DFT results

Formula	System	Method	Remark	Harmonic vibrational frequency (intensity-weighted average) [1/cm]	ν̃_harm with H replaced by ²H [1/cm]
a-SiO2 surface at a coverage of 4.1 OH/nm²	band of the Si-O stretch of OH bonded to Si (mixed with the motion of the slab's own bonds; the 2nd highest in wavenumber of 3 such; 3 modes per cell) at the reacting site after the step O-H* + O-Ru(C5H5)* → (O)2Ru* + CpH (earlier: RuCp2 binds at O-H and loses Cp as CpH), cell covering 1.5 square nanometres	r²SCAN+rVV10	such values missed their lab check in r2SCAN+rVV10; one small patch, and a learned potential made the glass; the product may have lower forms	963	943